Computed values

a CuInP2S6-type monolayer of CuInP2S6, at -4% biaxial strain, relaxed from a polar start, dipole pointing up by r²SCAN (remark: not checked against measurements) -> valence-band maximum (VBM) vs. vacuum above the slab -5.706 eV, energy of the conduction band bottom with the top-side vacuum level set to zero -3.422 eV
van der Waals stack of two oppositely oriented HfSe$_{2}$ monolayers in the AbC AcB arrangement, under a normal load of 4 GPa, stacking sequence read from the bottom, uppercase = anion by optB86b-vdW (remark: not checked against measurements) -> valence-band maximum (VBM) vs. vacuum above the slab -5.534 eV, energy of the conduction band bottom with the top-side vacuum level set to zero -5.118 eV
parallel two-layer stack with HfSe$_{2}$ (AbC) below and SnSe$_{2}$ (AbC) above, anion positions in capital letters, lowest plane first, strained to remove the lattice mismatch by rev-vdW-DF2 (remark: not checked against measurements) -> valence-band maximum (VBM) vs. vacuum above the slab -5.870 eV, energy of the conduction band bottom with the top-side vacuum level set to zero -5.430 eV
2L MoSe$_{2}$ (3R, AbA/BcB), strain: -2% biaxial, stacking order: bottom → top, anions: uppercase by HSE06 on r2SCAN+rVV10 geometries (remark: not checked against measurements) -> E$_{VBM}$(K) − E$_{vac}$ (top side) -5.642 eV, layer 1 contribution to the VBM (layers counted from the bottom) 0.00 %, layer 2 contribution to the VBM (layers counted from the bottom) 100 %, CBM energy at 0.55 of the distance from Γ to K, referenced to the top-surface vacuum level -3.809 eV, layer-projected weight of the conduction band minimum (CBM) on layer 1 from the bottom 56 %, layer-projected weight of the conduction band minimum (CBM) on layer 2 from the bottom 44 %
4-layer-thick WSe$_{2}$ film with an AbA/CaC/AbA/BaB layer sequence, stacking sequence read from the bottom up, capital letters denote anions by HSE06 on r2SCAN+rVV10 geometries (remark: not checked against measurements) -> VB edge position at Γ relative to E$_{vac}$ on the upper side -5.278 eV, layer 1 contribution to the VBM (layers counted from the bottom) 9 %, layer 2 contribution to the VBM (layers counted from the bottom) 35 %, layer 3 contribution to the VBM (layers counted from the bottom) 44 %, layer 4 contribution to the VBM (layers counted from the bottom) 13 %, CBM energy at 0.53 of the distance from Γ to K, referenced to the top-surface vacuum level -3.600 eV
parallel bilayer of HfS2 on H-MoTe2 in AbA BcA stacking, anion positions in capital letters, lowest plane first, strained to remove the lattice mismatch by rev-vdW-DF2 with spin-orbit coupling (remark: not checked against measurements; rough, as the gap is nearly or fully closed) -> E$_{VBM}$(K) − E$_{vac}$ (top side) -5.350 eV, layer 1 contribution to the VBM (layers counted from the bottom) 100 %, layer 2 contribution to the VBM (layers counted from the bottom) 0.00 %, CBM at M vs. vacuum (top surface) -5.432 eV, layer-projected weight of the conduction band minimum (CBM) on layer 1 from the bottom 2 %, layer-projected weight of the conduction band minimum (CBM) on layer 2 from the bottom 98 %
a 3-layer stack of MoSi2N4 in AbBcBbA CaAbAaC AcCbCcA stacking, sites lettered from the bottom, anions in capitals by rev-vdW-DF2 with spin-orbit coupling (remark: not checked against measurements) -> VB edge position at Γ relative to E$_{vac}$ on the upper side -5.517 eV, layer 1 contribution to the VBM (layers counted from the bottom) 3 %, layer 2 contribution to the VBM (layers counted from the bottom) 59 %, layer 3 contribution to the VBM (layers counted from the bottom) 38 %, energy of the conduction band bottom at K with the top-side vacuum level set to zero -3.972 eV, layer-projected weight of the conduction band minimum (CBM) on layer 1 from the bottom 100 %
an antiparallel bilayer of PtS2 in AbC AcB stacking, sites lettered from the bottom, anions in capitals by HSE06 on r2SCAN+rVV10 geometries (remark: not checked against measurements) -> VBM energy at 0.25 of the way from Γ to K, with the vacuum level above the slab set to zero -6.433 eV, layer 1 contribution to the VBM (layers counted from the bottom) 53 %, layer 2 contribution to the VBM (layers counted from the bottom) 47 %, energy of the conduction band bottom at 0.50 of the Γ-to-M distance, measured from the vacuum level above -4.488 eV, layer-projected weight of the conduction band minimum (CBM) on layer 1 from the bottom 42 %, layer-projected weight of the conduction band minimum (CBM) on layer 2 from the bottom 58 %